formula  space group  theory  result
Fe₂Ni₅Zn  #139  MACE-MPA-0 (machine-learned potential)  Voigt–Reuss–Hill shear modulus 73.88 GPa; E_Hill 193.5 GPa; C11 207.5 GPa; C12 137.2 GPa; C13 146.7 GPa; C33 265.2 GPa
LaCr₇O₁₂  #204  MACE-MPA-0 (machine-learned potential)  Voigt–Reuss–Hill shear modulus 85.06 GPa; E_Hill 224.1 GPa; C11 336.3 GPa; C12 139.0 GPa; C44 77.02 GPa; Poisson's ratio (Hill) 0.318
HfZrInAl  #99  PET-OMAD-S (machine-learned potential)  Voigt–Reuss–Hill shear modulus 56.42 GPa; E_Hill 143.8 GPa; C11 173.0 GPa; C12 72.28 GPa; C13 75.64 GPa; C33 162.3 GPa
ordered Ta₀.₁₂₅Nb₀.₈₇₅  #139  PET-MAD-S 1.6 (machine-learned potential)  Voigt–Reuss–Hill shear modulus 13.41 GPa; E_Hill 38.64 GPa; C11 124.8 GPa; C12 106.5 GPa; C13 93.53 GPa; C33 139.4 GPa